a-Ta<sub>2</sub>O<sub>5</sub> with OH coverage of 4.7 nm⁻², C atom (in C2H6AlO; bonded to 3 H and C) of the adsorbed product of the step O-AlEt2* + H2O → O-AlEt(OH)* + C2H6 (earlier: AlEt3 monomer binds at O-H and loses Et as C2H6), coverage 0.79 per nm² / r²SCAN+rVV10 (remark: one small patch, and a learned potential made the glass; the surface is metastable, as it has a lower form; the product may have lower forms) / smallest bonded C–H distance: 1.09 angstrom / maximum C–H bond length: 1.10 angstrom / carbon–carbon bond length: 1.53 angstrom / height above the topmost non-hydrogen atom of the adsorbate-free surface: 0.4 angstrom
Ta(CH<sub>3</sub>)<sub>3</sub>Cl<sub>2</sub> + PH<sub>3</sub> → Ta(CH<sub>3</sub>)<sub>3</sub>(PH<sub>2</sub>)Cl + HCl TS (protolysis, gas phase), singlet path / ωB97X-D3(BJ) / length of the forming H–Cl bond: 1.44 angstrom / Mayer bond order of the incipient H···Cl bond: 0.61
4H-SiC (P63mc) with S on 1.56% of the C sites (7.6×10²⁰ cm⁻³), periodic array of neutral dopants, site beside 4 Si (hexagonal), at the undoped r2SCAN lattice, site symmetry m, no spin-orbit coupling / HSE06 on r²SCAN geometries (remark: not checked against measurements; another form is close in energy, and other methods may prefer it; one dopant per cell can't show mixed charge states) / number of delocalized host-band carriers per dopant atom: 0.00
a-InGaO (In:Ga = 1:2), O atom (neighbours Ga at 1.89 Å (which has 5 O), Ga at 1.91 Å (5 O), In at 2.11 Å (5 O)), defect-free, quenched sample 5, 1 eV broadening, energy scale calibrated to ZnO's measured peak / r²SCAN with half a core hole (remark: such values missed their lab check; a learned potential made the glass) / oxygen K-edge photoabsorption onset (defined by σ reaching 0.25 Mb): 531.90 eV / E<sub>centroid</sub> (O K-edge XAS, 528–548 eV): 539.15 eV / E<sub>peak</sub> (O K-edge XAS, peak 1 of 2): 534.8 eV / energy position of oxygen K-edge XANES peak 2 of 2: 538.9 eV
aqueous cleavage of the Ge-O bond of Ge(GeH3)(OH)2-OGeH3 (a cluster model of germanium's native oxide) by water, 3 further explicit waters, in pure water, associative path / r²SCAN-D4/SMD//B3LYP-D4 (remark: this method missed its lab check; in ωB97M-V/SMD it lies below a neighboring minimum, so is no barrier from that side) / Gibbs free energy of TS2 (Ge–O bond cleavage) relative to the separated reactants at 25 °C: 37.1 kJ mol⁻¹
gaseous BF2(OH), name: difluoro(hydroxy)borane / G0W0@ωB97X-D3(BJ)//ωB97X-D3(BJ) / binding energy of occupied level 7, counted from the highest, with levels of like energy grouped: 19.0 eV / binding energy of occupied level 8, counted from the highest, with levels of like energy grouped: 19.9 eV
sapphire (alumina), carbon–zinc complex (C<sub>Al</sub>–Zn<sub>Al</sub>), charge +1, spin 1/2, about C1 symmetry, nucleus: O with 3 Al at 1.77 to 1.87 Å, 2.58 Å from the atom with the most spin / DD-PBE0 on HSE06 geometries / ¹⁷O Fermi contact term: -9.76 MHz / uniaxial hyperfine constant b of the oxygen-17 nucleus (A∥ = a + 2b): -5.93 MHz / C<sub>Q</sub>(¹⁷O): 3.87 MHz / spin density integrated over the atom's Voronoi cell: 0.031 electrons
amorphous In-Ga-Zn oxide (In:Ga:Zn = 1:1:4), Zn atom (bonded to 4 O; 3.70 Å from the defect) at an O vacancy holding one H (charge +1; as H on metal; the missing O was bonded to 1 Ga and 2 Zn; nearest metals Ga at 1.8 Å, Zn at 2.1 Å, Zn at 2.8 Å, Zn at 3.2 Å and Zn at 3.3 Å) / LAK on r²SCAN geometries (remark: such values missed their lab check; a learned potential made the glass) / ⁶⁷Zn quadrupolar coupling constant C_Q: -17.6 MHz
rutile titanium dioxide, rhenium atom occupying a titanium lattice site, charge 0, spin 3/2, about D2h symmetry, nucleus: O with 2 Ti at 1.95 Å and 1 Re at 2.00 Å, 2.0 Å from the atom with the most spin, mean of 4 alike / PBEsol on HSE06 geometries / ¹⁷O Fermi contact term: 0.98 MHz / uniaxial hyperfine constant b of the oxygen-17 nucleus (A∥ = a + 2b): 2.15 MHz / spin density integrated over the atom's Voronoi cell: 0.100 electrons
C in-diffusion at MnP-type RhSi(011) terminated by Si, axes b < a < c, 1.3 C atoms/nm², from its most stable site up to 2.15 Å deep to that 2.15 to 4.3 Å deep / BEEF-vdW on rescaled rev-vdW-DF2 geometries (remark: not checked against measurements) / overall activation barrier E<sub>a</sub> (not ZPE-corrected): 1.25 eV
polar orthorhombic hafnium oxide (#29), titanium–hydrogen complex (Ti<sub>Hf</sub>–H<sub>i</sub>), charge +1, C1 symmetry, local vibrational mode: the 2nd highest of 3, a bend or wag of H across its bond to O / DFT-r2SCAN / mode kinetic energy fraction on the defect H: 0.92 / mode kinetic energy fraction on O at 0.98 Å from the defect's H: 0.05
zincite (zinc oxide), platinum interstitial defect / DFT-HSE06 (remark: a lower state may be missing; this method missed its lab check on levels) / luminescence band width at 300 K for capture of a hole by the defect with charge 0: 0.53 eV
low-density a-InGaZnO<sub>4</sub> (ρ = 5.53 g/cm³), Ga atom (with a share of the trapped electrons; neighbours O at 1.87, 1.91 and 1.92 Å; nearest metal Zn at 2.49 Å; 1.89 Å from the defect) at an O vacancy holding one H (charge -1; as H on metal; the missing O was bonded to 1 Ga and 2 Zn; nearest metals Zn at 1.2 Å, Zn at 1.8 Å, Ga at 1.9 Å, Zn at 3.3 Å and Ga at 3.8 Å) / r²SCAN ΔSCF (remark: not checked against measurements; a learned potential made the glass; it may ionize in a larger cell; metals trap two of the electrons, and in HSE06 such forms are almost never as stable as charge +1; without the cell's charged background, about 0.2 eV higher per unit of positive charge) / Ga 2p core-level binding energy shift relative to the Ga average in the defect-free film: -1.20 eV
Ga vacancy near the interface of coherently strained Al<sub>0.25</sub>Ga<sub>0.75</sub>N on GaN(0001), 3.6 Å into the GaN from interface 1, the Ga face, (0001), of GaN against Al0.25Ga0.75N, at a site bonded to 4 N / TASK (remark: one site in one model; the defect moves or rebonds away from this site; a broken-symmetry spin state; the same calculation in HSE06 missed its lab check) / effective correlation energy U_eff at charge state +2: -1.00 eV / effective correlation energy U_eff at charge state +1: 0.41 eV
one S-for-Si substitution 0.4 Å deep in ZrSi<sub>2</sub>(021) with Si termination, axes c < a < b / BEEF-vdW on rescaled rev-vdW-DF2 geometries (remark: the same calculation in rev-vdW-DF2 missed its lab check on pure metals) / E<sub>f</sub>(S_Si) referenced to H<sub>2</sub>S(g) − H<sub>2</sub>(g) and solid Si: -1.53 eV / segregation energy relative to the equivalent site 5.3 Å below the surface (negative if this site is favored): -1.68 eV
the second transition state in the aqueous oxidation of the Si-Si bond of Si(SiH3)(OH)2-SiH3 (a cluster model of silicon) by H2O2, 4 further explicit waters, etchant at 1 mol/L, multistep oxidation; at this point: Si-O forms, Si-Si breaks, O-O breaks and H transfer / ωB97M-V/SMD//B3LYP-D4 / Wiberg bond index of the Si–Si bond to the leaving group: 0.70 / q<sub>IAO</sub>(central Si): 1.25 e / intrinsic atomic orbital (IAO) charge of the departing silicon: 0.28 e
O vacancy near the interface of SiO<sub>2</sub> on the ±c polar faces of 4H-SiC, 3.1 Å into the amorphous SiO2 from interface 1, the Si face, (0001), of 4H-SiC against SiO2, total charge 0, reaction: Si-Si + NH3 → Si-NH2 + H-Si / RPBE (remark: one path at one site in one model; the bonds that change differ from those named; an end point may not be fully relaxed; the reactants have a lower arrangement; the products have a lower arrangement; not checked against measurements) / reaction energy ΔE<sub>r</sub> (E<sub>FS</sub> − E<sub>IS</sub>): -0.83 eV
β-silicon nitride, osmium atom occupying a silicon lattice site, charge -1, spin 1/2, about Cs symmetry, nucleus: Si with 4 N at 1.68 to 1.76 Å, 2.97 Å from the atom with the most spin, mean of 2 alike / PBEsol on HSE06 geometries / spin density integrated over the atom's Voronoi cell: 0.010 electrons
boron substituted on an Si site at the coincidence interface of tetragonal MoSi<sub>2</sub>(110) with TiN(001), one solute atom per 1.06 nm², matched at 6:12 surface cells, rotated by 1.7°, TiN strained by 2.7% and -3.8% / DFT-r2SCAN (remark: not checked against measurements; an idealized interface, with no sites tried inside the TiN) / solute segregation energy to the energetically preferred site from a substitutional site in bulk MoSi<sub>2</sub> (negative if bound): -0.91 eV
the aqueous conversion of [Co(C4H5NO4)(H2O)3] (octahedral, quartet, ligand bound by 1 amine N and 2 carboxyl O) to [Co(C4H5NO4)(H2O)4] (octahedral, quartet, ligand bound by 1 amine N and 1 carboxyl O), balanced by liquid water; ligand, in any protonation state: L-aspartate / PBE0-D3(BJ)/SMD//B3LYP-D4 with no outer waters (remark: not checked against measurements) / standard Gibbs energy difference (products − reactants) at 25 °C: 19.0 kJ mol⁻¹
As vacancy near the interface of pseudomorphic In<sub>0.5</sub>Al<sub>0.5</sub>As on In<sub>0.5</sub>Ga<sub>0.5</sub>As(001), 2.2 Å into the In0.5Al0.5As from interface 1, at a site bonded to 2 Al + 2 In / DFT-HSE06 (remark: one site in one model; one charge is only metastable; the defect moves or rebonds away from this site; not converged with the cell's size; this method missed its lab check) / trap energy E<sub>T</sub> − E<sub>V</sub> for the -1/-3 transition, with respect to the In<sub>0.5</sub>Ga<sub>0.5</sub>As valence band: 1.19 eV / E<sub>CBM</sub>(In<sub>0.5</sub>Ga<sub>0.5</sub>As) − ε(-1/-3): -0.68 eV / trap energy E<sub>T</sub> − E<sub>V</sub> for the -1/-3 transition, with respect to the In<sub>0.5</sub>Al<sub>0.5</sub>As valence band: 1.41 eV / E<sub>CBM</sub>(In<sub>0.5</sub>Al<sub>0.5</sub>As) − ε(-1/-3): -0.08 eV
BiSbTe<sub>3</sub> (#10), silver interstitial defect, an ordered alloy / DD-RSH-CAM + a hydrogenic model with r²SCAN's band mass (remark: an unsure finite-size correction; a lower state may be missing; spin-orbit coupling matters here, and is left out; less sure for a partly filled d or f shell; this method missed its lab check) / trap level E<sub>t</sub> − E<sub>v</sub> (+1/0): 0.47 eV / trap depth E<sub>c</sub> − E<sub>t</sub> (+1/0): 0.00 eV
SiCl adsorbed on Ru/Si-terminated CsCl-type RuSi(110) precovered with 14.4 Si per nm², 0.97 nm² cell / RPBE//rev-vdW-DF2 (remark: the same calculation in rev-vdW-DF2 missed its lab check on clean surfaces; the surface itself rearranges; an adsorbed state may be short-lived) / formation energy taking SiH<sub>4</sub>(g), HCl(g) and H<sub>2</sub>(g) as reference states: -0.60 eV / change in adsorption energy relative to the clean surface (positive = weaker binding): 0.45 eV
ordered Hf<sub>0.5</sub>Zr<sub>0.5</sub>O<sub>2</sub> (#7), carbon–yttrium complex (C<sub>O</sub>–Y<sub>Zr</sub>), polar orthorhombic phase, Hf and Zr in alternate (001) planes, charge -1, at a 4-fold site of O, C1 symmetry, atom: the defect's C, with 1 O, 2 Hf, 1 Zr and 1 Y as neighbours / DFT-r2SCAN / on-site force constant along the stiffest axis (all other atoms fixed): 28.7 eV/Å² / intermediate principal value of the onsite force-constant tensor Φ<sub>ii</sub> (all other atoms clamped): 15.1 eV/Å² / lowest eigenvalue of the single-atom Hessian (all other atoms frozen): 12.6 eV/Å²